Compound & Space group & System & Functional & Remark & Result \\
\hline
clean (0001) face of Al$_2$O$_3$ in the alpha phase & - & F atom (bonded to Ta, and to Al of the surface; one of 3 alike) of intact adsorbed TaF5, adsorption density 0.73 nm⁻² & r2SCAN on r2SCAN+rVV10 geometries & - & Bader charge of F (ground state) -0.79 e; Bader charge of F (with the core hole, counting its charge) -0.02 e; adsorbate's gain of Bader electrons with the core hole (which overstates the charge transfer) 0.22; range of the initial-state F 1s shifts over the like atoms (highest less lowest) 0.36 eV \\
fluorite CaF$_2$ & - & sodium–yttrium complex (Na$_{\mathrm{Ca}}$–Y$_{\mathrm{Ca}}$), net charge 0 e & DFT-r2SCAN & - & Bader charge of F (mean over 2 atoms 1.4 Å from the defect's centre) -0.83 e; Bader charge of F (mean over 8 atoms 3.0 Å from the defect's centre) -0.84 e; Bader charge of F (mean over 4 atoms 4.1 Å from the defect's centre) -0.84 e \\
beta-Ga$_2$O$_3$ & C2/m & fluorine–indium complex (F$_{\mathrm{O}}$–In$_{\mathrm{Ga}}$), charge +1, on the Ga site with 6 O at 1.94 to 2.07 Å and the O site with 3 Ga at 1.84 to 1.94 Å, atom: F with 2 Ga at 1.93 to 2.19 Å and 1 In at 2.23 Å, part of the defect & DFT-r2SCAN & - & Bader charge of F (ground state) -0.79 e \\
AlN(0001) slab with three F adatoms per four first-layer Al atoms & - & surface F atom (bonded to Al, and to Zn of the adsorbate; 0.1 Å below the adsorbate-free surface's top heavy atom) beside intact adsorbed ZnEt2, adsorption density 1.00 nm⁻² & r2SCAN on r2SCAN+rVV10 geometries & the slab has an unscreened polarization field; at best metastable, as a reacted form is lower; a bond of the surface opens & Bader charge of F (ground state) -0.84 e; Bader charge of F (with the core hole, counting its charge) -0.04 e \\